Calculated properties

otherwise H-covered Si(001)-2×1 with rebonded SB steps, reaction PCl3(g) → PCl2* + Cl* (dissociative adsorption) at two neighbouring rebonded atoms at a step's foot (bare Si and bare Si), 4.73 nm² cell / ωB97M-V//r2SCAN+rVV10 (remark: not checked against measurements) / reactant adsorption energy (negative if bound): -1.68 eV / energy of reaction, from isolated reactants to product: -3.84 eV